{"compound": "Au₂AgGa intermetallic", "space_group": "P4/mmm", "method": "DFT (r2SCAN)", "perceptual lightness L*": 87, "CIE a*": 0.00, "CIELAB b*": 3, "C*ab": 3}
{"compound": "yttrium iron carbide (Y₇Fe₄C₉)", "space_group": "C2/m", "method": "DFT (r2SCAN)", "4d orbital population per Y atom (occupied states)": 2.0, "Y 4d-band center vs. EF (occupied states) [eV]": -2.99, "3d orbital population per Fe atom (occupied states)": 6.7, "Fe 3d-band center vs. EF (occupied states) [eV]": -2.72, "2p orbital population per C atom (occupied states)": 3.3, "C 2p-band center vs. EF (occupied states) [eV]": -4.03}